{"formula": "amorphous In-Ga-Zn oxide (In:Ga:Zn = 1:3:2)", "case": "O atom (of a hydroxyl; neighbours Ga at 1.86 Å (which has 4 O), In at 2.13 Å (5 O); H at 0.973 Å; 0.97 Å from the defect) at interstitial H (charge +1; as a hydroxyl; nearest metals Ga at 2.3 Å, Zn at 2.7 Å, In at 2.7 Å, Ga at 2.9 Å and In at 2.9 Å)", "xc": "HSE06 on r2SCAN geometries", "remark": "such values missed their lab check; a learned potential made the glass", "NQCC C_Q for ¹⁷O [MHz]": 7.34, "quadrupolar asymmetry parameter η_Q": 0.73}
{"formula": "amorphous InGaZnO4 of low density (5.53 g/cm³)", "case": "O atom (bonded to 1 In, 1 Ga and 2 Zn; 3.33 Å from the defect) at interstitial H (charge -1; as a hydroxyl; nearest metals Ga at 2.6 Å, Ga at 2.7 Å, Zn at 2.8 Å, In at 2.9 Å and In at 3.0 Å)", "xc": "r²SCAN", "remark": "such values missed their lab check; a learned potential made the glass; metals trap two of the electrons, and in HSE06 such forms are almost never as stable as charge +1; includes a lasting rearrangement of the glass; the sign means little, as η is near 1", "NQCC C_Q for ¹⁷O [MHz]": 2.43, "quadrupolar asymmetry parameter η_Q": 0.91}